[TPSS] TaVC2 [R-3m]: N(E) within ~0.2 eV of EF = 0.402 states/eV per atom, Fermi velocity averaged over the Fermi surface = 4.995 10⁵ m/s